r²SCAN+U run on SrFe3O(PO4)3 (P21/m) finished: rms displacement along one axis at 0 K (Sr) = 0.042 Å, rms displacement along one axis at 0 K (Fe) = 0.040 Å, rms displacement along one axis at 0 K (P) = 0.040 Å, rms displacement along one axis at 0 K (O) = 0.059 Å
DFT (r2SCAN) run on stephanite (Ag₅SbS₄) finished: refractive indices for light polarised (along a) = 3.006, refractive indices for light polarised (along b) = 2.927, refractive indices for light polarised (along c) = 2.919